According to r2SCAN with semicore states, an In atom (bonded to 6 O at 2.13 to 2.38 Å) in low-density a-InGaZnO4 (ρ = 5.53 g/cm³) (defect-free, quenched sample 7) (remark: such values missed their lab check, which had only other elements; a learned potential made the glass) has a quadrupole coupling constant C_Q of ¹¹⁵In of 174 MHz.